Simulation summary

Q: What does PET-OMat-S (machine-learned potential) give for PtPdSi [P4/nmm]?
A: The ω$_{max}$(Γ) of the simulation cell is 462.5 cm-1.

Q: What does DFT-HSE06 give for Ga2PAs [P3m1]?
A: The a-axis length is 3.929 angstrom, the c lattice constant is 19.43 angstrom, the crystal density is 4.706 g/cm^3 and the average distance from each atom to its closest neighbor is 2.398 angstrom.

Task: estimate the DFT-PBEsol result for Ti$_4$Pt$_4$In$_2$BiSb [I$\bar{4}$].
Answer: longitudinal wave velocity of the polycrystalline aggregate 4.449 km s⁻¹, isotropic aggregate V$_S$ 2.211 km s⁻¹ and Debye temperature Θ$_D$ from the average sound velocity 273.0 K

Q: What does DFT-r2SCAN give for MgAl$_5$ [P$\bar{6}$m2]?
A: The D(E) averaged from about 0.2 eV below to about 0.2 eV above E$_F$ is 0.388 states/eV per atom, the Drude ħω_p (rms average over x, y and z) is 9.457 eV, the bare in-plane plasma frequency ω$_p$,ab is 9.575 eV, the c-axis Drude plasma frequency is 9.217 eV, the product of resistivity and electron mean free path, averaged over directions is 7.340 10⁻¹⁶ Ω m² and the ρλ figure of merit for basal-plane transport is 6.923 10⁻¹⁶ Ω m².

Q: What does rev-vdW-DF2 give for TaWGeSi$_3$ [P4mm] (ε$_{biax}$ = +1.6% in the (100) plane)?
A: The D(E) averaged from about 0.2 eV below to about 0.2 eV above E$_F$ is 0.241 states/eV per atom.

Task: estimate the DFT-PBEsol result for CdBiP [I2$_1$2$_1$2$_1$].
Answer: formation energy 0.1 eV atom⁻¹

Task: estimate the DFT-HSE06 result for SrIr2As2 [I4/mmm].
Answer: calculated bandgap 0.0 eV

Q: What does DFT-HSE06 give for LiSr$_2$NS [P4/mmm]?
A: The calculated minimum direct energy gap is 1.417 eV and the median optical transition energy is 6.205 eV.

Task: estimate the r²SCAN+D3(BJ) result for CsRbLa2O4 [P-6m2] (+3% biaxial strain in the (0001) plane, other dimensions held).
Answer: ε(0) 24

Task: estimate the r²SCAN+rVV10 result for PbSnSeTe [Amm2] (ε$_{biax}$ = +1% in the (010) plane).
Answer: mean atomic volume 30 Å³ per atom

Q: What does HSE06+D3(BJ) give for TeSe3O8 [Ama2] (-3% uniaxial strain along [010]) (remark: without LO-TO splitting)?
A: The highest phonon wavenumber at q = 0 (without LO–TO splitting) is 940 cm-1.

Task: estimate the DFT-r2SCAN result for NbWAl [Cmcm].
Answer: D(E) averaged from about 0.2 eV below to about 0.2 eV above E$_F$ 0.369 states/eV per atom, Drude ħω_p (rms average over x, y and z) 4.481 eV and product of resistivity and electron mean free path, averaged over directions 15.53 10⁻¹⁶ Ω m²

Task: estimate the DFT-r2SCAN result for NaHgSbS4 [I-4].
Answer: direction-averaged hole mass m$_h$ (harmonic mean) 1.810 m_0

Q: What does DFT-r2SCAN give for TaRe$_3$ [P4/nmm]?
A: The mean atomic volume is 16 Å³ per atom.

Task: estimate the RPA@r²SCAN result for TiTaS$_3$Se [P3m1].
Answer: formation energy -1.3 eV atom⁻¹

Q: What does WC give for B8 BaO (uniaxially strained by +2.4% along [1$\bar{1}$00])?
A: The lowest optical phonon frequency at Γ (imaginary shown as negative) is 83.21 cm-1.